NpFe2Si2 in I4/mmm was studied in r2SCAN meta-GGA, where its absorption of a small sphere in water (400 to 700 nm) equals 17 μm²/μm³ and its absorption of a small sphere in water (700 to 1350 nm) equals 5.5 μm²/μm³.
Within r2SCAN+rVV10 shifted to the HSE06 gap, Rb2MgThTe4 in P2/m is found to have a theoretical onset above band gap of 0.56 eV, an onset of direct absorption at 10 per μm of 2.79 eV, a direct absorption at 589 nm of 0.42 per μm and an efficiency of an ideal solar cell 0.5 μm thick by direct absorption of 13.7 %.
Within r2SCAN meta-GGA, Y3AmV4O16 in C222 is found to have a sizes of spin moments (with spin-orbit coupling, Am) of 5.20 μB and a net spin moment (with spin-orbit coupling) of 5.83 μB per formula unit.
Within r2SCAN shifted to the HSE06 gap, Sr2LuPaO6 in P21/c is found to have a refractive index at long wavelengths of 1.90, an electronic permittivity of 3.61, a refractive index at 589 nm of 1.93, a birefringence at long wavelengths of 0.015, a birefringence at 589 nm of 0.016 and a Abbe number of 48.
AlSeBr7 in Pc was studied in r2SCAN+rVV10, where its electron density of states mass equals 6.3 m_e, its effective density of conduction states at 300 K equals 4e+20 per cm³, its distance to the next conduction band equals 0.00 eV, its hole mass equals 5.7 m_e, its hole density of states mass equals 9.2 m_e and its effective density of valence states at 300 K equals 7e+20 per cm³.
Within r2SCAN meta-GGA, antimony-121 Mössbauer spectra of Au3In2Sb2 in C2/m is found to have an isomer shift against InSb (Sb) of -1.32 mm/s, a quadrupole coupling (Sb) of -4.69 mm/s, a field gradient Vzz (Sb) of 10.7 ×10²¹ V/m² and a field gradient's asymmetry (Sb) of 0.56.
Within r2SCAN shifted to the HSE06 gap, CsTl(SO4)2 in P-3 is found to have a refractive index at 589 nm (across c) of 1.69 and a refractive index at 589 nm (along c) of 1.73.
Ni3O2(BO3) in P2/m was studied in HSE06 hybrid DFT, where its sizes of the largest moments within atomic spheres (Ni) equals 1.67 μB.